First-principles data

1. orthorhombic RhTiCl7 [No. 48]: r²SCAN+U magnetic moment per atom 0.00 Bohr magnetons per atom
2. hexagonal Hf5InSb3 [No. 193]: DFT-r2SCAN ΔEf -0.49 eV atom⁻¹
3. tetragonal TiBe8Ge7P16(102) slab [No. 81]: DFT-r2SCAN (remark: may be polar) E_surf 1.21 J/m2
4. BaTh10MgP12 [P63/mmc]: DFT-r2SCAN atomic volume 25.5 Å3/atom
5. orthorhombic Hf2TaO2N(111) slab [No. 38]: DFT-r2SCAN E_surf 1.99 J/m2
6. monoclinic Ac2MgGeO6(111) slab [No. 12]: DFT-r2SCAN E_surf 1.35 J/m2
7. tetragonal TaNbC2(001) slab [No. 129]: DFT-r2SCAN (remark: on (001), O next to Ta, H to C and Ta) r2SCAN activation energy for H2O dissociation from the gas phase 0.01 eV, r2SCAN activation energy for dissociation of adsorbed H2O 0.62 eV, r2SCAN transition-state energy for H2O dissociation 0.01 eV
8. tetragonal La4GeS3 [No. 139]: r²SCAN+rVV10 (remark: 92% if the elements aren't told apart) area fraction of the dominant facet family in the Wulff shape 63 %